initially bare Si(100), with buckled dimers (p(2×2)), then modified (added HF: 0.8 per nm²), recoil ejection of SiF from the surface, kick along the outward normal to the group SiF as a whole, which has 3 Si-Si bonds to the surface and whose Si lies 1.49 Å below the highest atom, 1.18 nm² cell at 0 K, one trajectory after a recoil of 8.317 eV | r2SCAN molecular dynamics | mag. moment on the SiF (atomic spheres, 8.8 fs) 0.00 μB | mag. moment on the SiF (atomic spheres, 19.3 fs) 0.00 μB | mag. moment on the SiF (atomic spheres, 31.3 fs) 0.00 μB | mag. moment on the SiF (atomic spheres, 44.8 fs) 0.00 μB | mag. moment on the SiF (atomic spheres, 61.3 fs) 0.00 μB | mag. moment on the SiF (atomic spheres, 80.8 fs) 0.00 μB
Si0.5Ge0.5(100)-(2×1), with one H on each dimer atom, then modified (H replaced by F: 1.6 per nm²), recoil ejection of SiF from the surface, single 7.469 eV recoil event, entire SiF fragment knocked perpendicularly away from the surface, initially held by 3 Si–Ge bonds with its Si atom 1.53 Å lower than the highest atom, lateral cell area 1.22 nm², 0 K | r2SCAN molecular dynamics | mag. moment on the SiF (atomic spheres, 10.3 fs) 0.00 μB | mag. moment on the SiF (atomic spheres, 20.8 fs) 0.00 μB | mag. moment on the SiF (atomic spheres, 32.8 fs) 0.00 μB | mag. moment on the SiF (atomic spheres, 49.3 fs) 0.00 μB | mag. moment on the SiF (atomic spheres, 65.8 fs) 0.00 μB | mag. moment on the SiF (atomic spheres, 86.8 fs) 0.00 μB
rearranged configuration of F- and NH-bearing amorphous Si₃N₄, recoil ejection of SiF from the surface, single 16.52 eV recoil event, entire SiF fragment knocked perpendicularly away from the surface, initially held by 3 Si–N bonds with its Si atom 1.49 Å lower than the highest atom, lateral cell area 1.16 nm², 0 K | r2SCAN molecular dynamics (remark: a learned potential made the glass) | mag. moment on the SiF (atomic spheres, 6.61 fs) 0.00 μB | mag. moment on the SiF (atomic spheres, 13.58 fs) 0.00 μB | mag. moment on the SiF (atomic spheres, 22.93 fs) 0.38 μB | mag. moment on the SiF (atomic spheres, 33.41 fs) 0.04 μB | mag. moment on the SiF (atomic spheres, 46.91 fs) 0.00 μB | mag. moment on the SiF (atomic spheres, 63.41 fs) 0.01 μB